First-principles data

Co2PtNi (space group Cmmm) by GGA-PBE (remark: doubtful: it includes the strain energy of another functional's geometry) → formation enthalpy 0.0 eV atom⁻¹
Nb6AlSiC4 (space group P-6m2) by WC → formation enthalpy -0.7 eV atom⁻¹
HfTi2VS8 (space group Pmmm) by r²SCAN (remark: doubtful: it includes the strain energy of another functional's geometry) → formation enthalpy -1.3 eV atom⁻¹
Ga3AlP3Sb (space group P3m1) by SCAN → formation enthalpy -0.3 eV atom⁻¹